DFT results

| Compound | System | Method | Remark | Result |
|---|---|---|---|---|
| α-cristobalite SiO2(101) surface with 4.9 single silanol groups per nm² | Si atom (in C2H8NSi; bonded to 2 H and N, and to O of the surface) of the adsorbed product of the step O-SiH(NMe2)2* → O-SiH2(NMe2)* + MeN=CH2 (earlier: SiH(NMe2)3 binds at O-H and loses NMe2 as HNMe2), at a coverage of 0.61/nm² | r²SCAN ΔSCF on r²SCAN+rVV10 geometries | not checked against measurements; the product may have lower forms | core-level Si 2p3/2 binding-energy shift (relative to Si bonded to H and 3 N in gaseous SiH(NMe2)3) 1.39 eV; initial-state part of the Si 2p3/2 shift (relative to Si bonded to H and 3 N in gaseous SiH(NMe2)3) 1.66 eV; final-state (screening) part of the Si 2p3/2 shift (relative to Si bonded to H and 3 N in gaseous SiH(NMe2)3) -0.27 eV |
| hydroxylated α-Al2O3(0001), with 15.3 bridging OH per nm² | Si atom (in Cl5Si2; bonded to 3 Cl and Si) of the adsorbed product of the step O-H* + Si2Cl6 → O-Si(SiCl3)Cl2* + HCl (SiCl3 = trichlorosilyl), coverage 0.73 per nm² | r²SCAN ΔSCF on r²SCAN+rVV10 geometries | not checked against measurements; the product may have lower forms | Si 2p3/2 core-electron binding energy shift (ΔCEBE) relative to Si bound to 3 Cl and Si in an isolated Si2Cl6 molecule -3.23 eV; initial-state contribution to the Si 2p3/2 core-level shift relative to Si bonded to 3 Cl and Si in gas-phase Si2Cl6 -2.38 eV; final-state contribution to the Si 2p3/2 core-level shift relative to Si bonded to 3 Cl and Si in gas-phase Si2Cl6 -0.85 eV |